Simulation summary

- β-trisilicon tetranitride, C–Al defect pair (C_{N}–Al_{Si}), most stable configuration of each charge state: hybrid DFT (HSE06) (remark: not checked against measurements) change in formation energy at a hydrostatic volume change of -1.5% (charge 0) 126 meV, change in formation energy at a hydrostatic volume change of +1.5% (charge 0) -130 meV, change in formation energy at -2% biaxial strain in the (001) plane (charge 0) 550 meV, change in formation energy at +2% biaxial strain in the (001) plane (charge 0) -645 meV, change in formation energy at -1% strain under uniaxial stress along [100] in the most favourable orientation (charge 0) 58 meV, change in formation energy at +1% strain under uniaxial stress along [100] in the most favourable orientation (charge 0) -106 meV
- zinc-blende GaAs (F-43m), Y on Ga's site, in its lowest form at each charge: hybrid DFT (HSE06) change in formation energy at a hydrostatic volume change of -1.5% (charge 0) 143 meV, change in formation energy at a hydrostatic volume change of +1.5% (charge 0) -138 meV, change in formation energy at -2% biaxial strain in the (001) plane (charge 0) 201 meV, change in formation energy at +2% biaxial strain in the (001) plane (charge 0) -227 meV, change in formation energy at -1% strain under uniaxial stress along [110] (charge 0) 49 meV, change in formation energy at +1% strain under uniaxial stress along [110] (charge 0) -56 meV
- zinc-blende InP (F-43m), Sb on In's site, in its lowest form at each charge: hybrid DFT (HSE06) change in formation energy at a hydrostatic volume change of -1.5% (charge +1, Fermi level at the valence band top) 55 meV, change in formation energy at a hydrostatic volume change of +1.5% (charge +1, Fermi level at the valence band top) -53 meV, change in formation energy at -2% biaxial strain in the (001) plane (charge +1, Fermi level at the valence band top) 133 meV, change in formation energy at +2% biaxial strain in the (001) plane (charge +1, Fermi level at the valence band top) 53 meV, change in formation energy at -1% strain under uniaxial stress along [110] (charge +1, Fermi level at the valence band top) 63 meV, change in formation energy at +1% strain under uniaxial stress along [110] (charge +1, Fermi level at the valence band top) 9 meV
- polar orthorhombic hafnium dioxide (No. 29), La–C defect pair (La_{Hf}–C_{O}), most stable configuration of each charge state: hybrid DFT (HSE06) (remark: not checked against measurements) change in formation energy at a hydrostatic volume change of -1.5% (charge -1, Fermi level at the valence band top) 356 meV, change in formation energy at a hydrostatic volume change of +1.5% (charge -1, Fermi level at the valence band top) -338 meV, change in formation energy at -2% biaxial strain in the (001) plane (charge -1, Fermi level at the valence band top) 410 meV, change in formation energy at +2% biaxial strain in the (001) plane (charge -1, Fermi level at the valence band top) -385 meV, change in formation energy at -1% strain under uniaxial stress along [100] (charge -1, Fermi level at the valence band top) 101 meV, change in formation energy at +1% strain under uniaxial stress along [100] (charge -1, Fermi level at the valence band top) -95 meV